{"compound": "MgIn2Te4", "space_group": "I-4", "method": "AM05", "volume [Å³ per atom]": 35.2}
{"compound": "GeSSe", "system": "freestanding sheet, -1.5% biaxial strain in its plane", "method": "MACE-MPA-0 (machine-learned potential)", "remark": "without LO-TO splitting", "top optical phonon [cm⁻¹]": 314}
{"compound": "Ba2LaNbO6", "space_group": "C2/m", "system": "-2% biaxial strain in the (100) plane", "method": "PET-OMAD-S+D3(BJ) (machine-learned potential)", "energy relative to the unstrained cell [meV/atom]": 9.559, "mean in-plane stress, positive in tension [GPa]": -4.947}
{"compound": "SnGe3", "space_group": "R3m", "system": "-1.5% uniaxial strain along [11-20]", "method": "PBE+D3", "density of states within about 0.2 eV of the Fermi level [states/eV per atom]": 0.058}